## N at the asymmetric 70° grain boundary (10 -6 -4 1)/(8 -6 -2 -9) in hcp Ru, lowest arrangement found, 7.94 solute atoms per nm²
LAK + Landauer transport results
remark: the same calculation in r2SCAN missed its lab check on pure metals' clean boundaries; the solute changed the boundary's structure; a lower structure may exist
Δγ_GB (specific resistance change from the clean GB): 0.108 fΩ m²
AR: 0.873 fΩ m²
mean probability of electron backscattering into the (10 -6 -4 1) grain for incidence from that grain: 55.3 %
mean probability of electron backscattering into the (8 -6 -2 -9) grain for incidence from that grain: 60.7 %
G/A (Landauer): 0.6639 ×10¹⁵ S/m²

## Co solute at the fcc Cu Σ3 (111)[1-10] STGB (coherent twin), Cu-site substitution, solute areal density 6.02 nm⁻²
PBEsol + Landauer transport results
remark: the same calculation in r2SCAN missed its lab check on pure metals' clean boundaries; the solute hardly binds there; the solute's site lies off the boundary plane; the functionals differ widely on the added resistance; what a magnetic solute adds depends strongly on the functional; may not be converged
Δγ_GB (specific resistance change from the clean GB): 0.295 fΩ m²
AR: 0.321 fΩ m²
mean electron reflection probability: 26.4 %
G/A (Landauer): 0.8209 ×10¹⁵ S/m²

## boron at a Σ5 (001) twist boundary in body-centered cubic molybdenum, interstitial segregant, 1.01 atoms/nm² of boundary
LAK + Landauer transport results
remark: the same calculation in r2SCAN missed its lab check on pure metals' clean boundaries; may not be converged
Δγ_GB (specific resistance change from the clean GB): 0.030 fΩ m²
AR: 1.22 fΩ m²
mean electron reflection probability: 59.4 %
G/A (Landauer): 0.4855 ×10¹⁵ S/m²

## Cl-decorated Σ9 [1-10] (221) symmetrical tilt GB in CsCl-type NiAl (Cl on Ni sites), areal solute density 4.06 atoms/nm²
PBEsol + Landauer transport results
remark: the same calculation in r2SCAN missed its lab check on pure metals' clean boundaries; a lower structure may exist; the solute changed the boundary's structure; may not be converged
Δγ_GB (specific resistance change from the clean GB): 0.87 fΩ m²
AR: 1.93 fΩ m²
mean electron reflection probability: 67.2 %
G/A (Landauer): 0.3485 ×10¹⁵ S/m²

## C at the Σ3 (111)[1-10] symmetric tilt grain boundary in bcc W, interstitial, 5.75 solute atoms per nm²
PBEsol + Landauer transport results
remark: the same calculation in r2SCAN missed its lab check on pure metals' clean boundaries; the functionals differ widely on the added resistance; may not be converged
Δγ_GB (specific resistance change from the clean GB): 0.34 fΩ m²
AR: 1.75 fΩ m²
mean electron reflection probability: 61.9 %
G/A (Landauer): 0.3540 ×10¹⁵ S/m²

## silicon replacing ruthenium at a Σ5 (310)[001] symmetrical tilt boundary in CsCl-structured RuAl, areal solute density 3.55 atoms/nm²
PBEsol + Landauer transport results
remark: the same calculation in r2SCAN missed its lab check on pure metals' clean boundaries; may not be converged
Δγ_GB (specific resistance change from the clean GB): -0.060 fΩ m²
AR: 2.18 fΩ m²
mean electron reflection probability: 74.1 %
G/A (Landauer): 0.3397 ×10¹⁵ S/m²

## interstitial fluorine impurity at the (101) twin plane of NiSi (MnP prototype), areal solute density 0.99 atoms/nm²
r2SCAN + Landauer transport results
remark: this method missed its lab check on pure metals' clean boundaries; a lower structure may exist; may not be converged
Δγ_GB (specific resistance change from the clean GB): 0.24 fΩ m²
AR: 1.91 fΩ m²
mean electron reflection probability: 54.4 %
G/A (Landauer): 0.2842 ×10¹⁵ S/m²

## O_i at the asymmetric 31° (-5 -3 4)/(-3 2 1) GB in θ-CuAl2, site 29 of 88, sorted from most to least stable with an ML potential, 0.91 solute atoms nm⁻²
PBEsol + Landauer transport results
remark: the same calculation in r2SCAN missed its lab check on pure metals' clean boundaries
Δγ_GB (specific resistance change from the clean GB): 0.039 fΩ m²
AR: 0.970 fΩ m²
mean probability of electron backscattering into the (-5 -3 4) grain for incidence from that grain: 49.5 %
mean probability of electron backscattering into the (-3 2 1) grain for incidence from that grain: 47.9 %
G/A (Landauer): 0.5022 ×10¹⁵ S/m²

## Si at the Σ11 (113)[1-10] STGB of Ir (fcc), Ir-site substitution, solute areal density 2.72 nm⁻²
LAK + Landauer transport results
remark: the same calculation in r2SCAN missed its lab check on pure metals' clean boundaries; may not be converged
Δγ_GB (specific resistance change from the clean GB): 0.195 fΩ m²
AR: 0.493 fΩ m²
mean electron reflection probability: 49.7 %
G/A (Landauer): 1.009 ×10¹⁵ S/m²

## F at the Σ11 (113)[1-10] STGB of Rh (fcc), Rh-site substitution, solute areal density 1.19 nm⁻²
r2SCAN + Landauer transport results
remark: this method missed its lab check on pure metals' clean boundaries; may not be converged
Δγ_GB (specific resistance change from the clean GB): 0.054 fΩ m²
AR: 0.248 fΩ m²
mean electron reflection probability: 36.9 %
G/A (Landauer): 1.489 ×10¹⁵ S/m²

## fluorite CoSi2 Σ11 (113)[1-10] symmetric tilt boundary with Cl replacing Co, areal solute density 1.07 atoms/nm²
LAK + Landauer transport results
remark: the same calculation in r2SCAN missed its lab check on pure metals' clean boundaries
Δγ_GB (specific resistance change from the clean GB): 0.22 fΩ m²
AR: 2.26 fΩ m²
mean electron reflection probability: 64.2 %
G/A (Landauer): 0.2838 ×10¹⁵ S/m²

## Al substituting for Sc at the asymmetric 35.4° grain boundary (1 -4 1)/(-11 -4 5) (Σ27) in L12 Al3Sc, lowest-energy of the configurations sampled, 3.76 antisite atoms nm⁻²
LAK + Landauer transport results
remark: the same calculation in r2SCAN missed its lab check on pure metals' clean boundaries; includes any change in the boundary's own structure
Δγ_GB (specific resistance change from the clean GB): -0.023 fΩ m²

## C11b MoSi2 (112)[1-10] symmetric tilt GB with Co on Mo sites, areal solute density 2.44 atoms/nm²
r2SCAN + Landauer transport results
remark: this method missed its lab check on pure metals' clean boundaries; the functionals differ widely on the added resistance; may not be converged; sensitive to the cell, as the crystal has few channels
Δγ_GB (specific resistance change from the clean GB): 1.2 fΩ m²
AR: 16.1 fΩ m²
mean electron reflection probability: 67.6 %
G/A (Landauer): 0.04209 ×10¹⁵ S/m²